1. PdRh7 in Fm-3m, Ag atom occupying a Pd lattice site (Ag_Pd), 1-in-4 replacement: r²SCAN D(E) averaged from about 0.4 eV below to about 0.4 eV above E_F 1.478 states/eV per atom
2. La4SiAs2Se in P2/m, Bi atom occupying a Si lattice site (Bi_Si), 1-in-4 replacement: r²SCAN (remark: doubtful: the average over energy may be far from the value at the Fermi level itself, and can even change the other way) D(E) averaged from about 0.4 eV below to about 0.4 eV above E_F 0.212 states/eV per atom
3. SnTi4PN2 in P-6m2: DFT-LDA D(E) averaged from about 0.4 eV below to about 0.4 eV above E_F 0.532 states/eV per atom
4. La2CoPdC in P4/mmm: AM05 D(E) averaged from about 0.4 eV below to about 0.4 eV above E_F 0.571 states/eV per atom